{"formula": "CeCoSi2", "sg": "Cmcm", "case": "Ge dopant on a Si site (3-fold site), 1 in 16", "xc": "HSE06 hybrid DFT", "density of electronic states g(E) within roughly 0.4 eV on either side of the Fermi level [states/eV per atom]": 0.541}
{"formula": "In3Ga2P4Sb", "sg": "P1", "case": "neutral Ga self-interstitial, 40-atom cell, from the pure elements", "xc": "r2SCAN meta-GGA", "remark": "doubtful", "ΔEf [eV]": 2.8}
{"formula": "ZrTa5Nb4", "sg": "P4/mmm", "xc": "DFT (PBEsol)", "volume [Å3/atom]": 18}
{"formula": "La3BiIn4O12", "sg": "Pm", "xc": "HSE06 hybrid DFT", "E_mix (ref. BiInO3 and LaInO3, both Pnma) [meV atom⁻¹]": 2.491}
{"formula": "Zn8SeTe7", "sg": "P3m1", "case": "Al substituting for Zn (site 5 of 8), 1 in 24", "xc": "r2SCAN meta-GGA", "calculated HOMO-LUMO gap [eV]": 0.000}
{"formula": "B4P2AsSb", "sg": "R3m", "xc": "PET-OMat-S (machine-learned potential)", "remark": "without LO-TO splitting", "highest optical phonon frequency at Γ [1/cm]": 777}
{"formula": "PtSbSe(11-20)", "sg": "P3m1", "case": "3.9 Å film", "xc": "r2SCAN meta-GGA", "surface energy γ [J m-2]": 0.5}
{"formula": "Co7Ga3(010)", "sg": "C2/m", "case": "4.0 Å film", "xc": "DFT (PBEsol)", "workfunction [eV]": 4.8}